DFT results

formula & space group & case & method & remark & result & experiment \\
\hline
CrB-type nickel monoboride & - & -0.75% strain applied along the [001] axis & WC & - & N(E) within ~0.2 eV of EF 0.281 states/eV per atom; average band velocity magnitude at EF 4.748 10⁵ m/s & - \\
TaMoC2 & R-3m & - & PET-MAD-S 1.6 (machine-learned potential) & - & average volume per atom 10.7 Å³/atom & - \\
ZrAl2BaO6 & P21/m & - & HSE03 & - & calculated VBM–CBM gap 3.49 eV & - \\
Nb2CN & I4/mmm & - & DFT (PBE) & - & E_form -0.82 eV per atom & - \\
zinc metasilicate (ZnSiO3) & Cm & - & SevenNet-l3i5 (machine-learned potential) & without LO-TO splitting & highest Γ-point phonon frequency 945 1/cm & - \\
Sb2FeAlO6 & C2/m & - & PW91 & doubtful & E_form -1.51 eV per atom & - \\
Al2ScGa3N6 & P31m & +0.5% biaxial strain parallel to (0001) & SCAN & - & average electron effective mass 0.24 m_e & - \\
Al4P2AsSb & Pmm2 & +1.5% uniaxial strain along [100], other dimensions held & PET-MAD-S 1.6 (machine-learned potential) & - & strain energy 1.946 meV atom⁻¹; σ_uniaxial (tensile > 0) 1.780 GPa & - \\
2H-WSSe & P63mc & - & DFT (LDA) & - & E_form -0.80 eV per atom & - \\
ZrAl2SrO6 & I-42m & 2.5 GPa & DFT (PBEsol) & - & average volume per atom 10.0 Å³/atom & - \\
Ni8GeSi3 & Pm & - & PET-OMAD-S (machine-learned potential) & - & average volume per atom 10.8 Å³/atom & - \\
2H-tungsten ditelluride & - & - & hybrid DFT (HSE06) & - & calculated VBM–CBM gap 1.23 eV & WTe2 (1T'): band gap = 0.06 eV (monolayer, film, epitaxial, approximate, spin-orbit gap, STS and ARPES) \\